Q: What does HSE give for Sr5Ca2Mg4O5N4 (R3m)?
A: The theoretical energy band gap is 3.08 eV.

Task: estimate the r2SCAN+rVV10 result for In₂GeTe₆ (No. 15).
Answer: theoretical energy band gap 0.90 eV

Task: estimate the r²SCAN result for AlCdMgLiO₄ (No. 7).
Answer: theoretical energy band gap 3.07 eV

Q: What does DD-r2SCANH with spin-orbit coupling give for TiTl₄O₄ (No. 86)?
A: The theoretical energy band gap is 2.98 eV.

Q: What does G0W0 with spin-orbit coupling give for Ca2Y2Te5 (P-3m1)?
A: The theoretical energy band gap is 2.15 eV.

Task: estimate the HSE result for MoZn₃N₄ (No. 215).
Answer: theoretical energy band gap 2.59 eV

Q: What does r2SCAN+U give for NaNi2Al2Ge2SbO12 (P-1)?
A: The theoretical energy band gap is 3.29 eV.

Task: estimate the HSE result for CsLiBa2Th4N3F13 (Cmmm).
Answer: theoretical energy band gap 4.09 eV